formula	symmetry	method	result
CrSe2	P63/mmc	r²SCAN+rVV10	rms thermal displacement of Cr atoms parallel to c at 298 K 0.089 Å; u_rms of Cr perpendicular to c at 298 K 0.081 Å; rms thermal displacement of Se atoms parallel to c at 298 K 0.088 Å; u_rms of Se perpendicular to c at 298 K 0.089 Å
InGaVF6	P312, trigonal	r²SCAN+U	magnetization M 0.0 μB per atom
CdBeTe2	I-42d	HSE06	ε_inf 7.10; refractive index n 2.66; double refraction 0.079; reflectivity below the band gap 0.206; electronic polarizability volume 17.8 Å³ per formula unit
LaAgTeS	R-3m	r²SCAN+rVV10	distance between the nearest lanthanum and sulfur atoms 2.82 Å; distance between the nearest silver and tellurium atoms 2.85 Å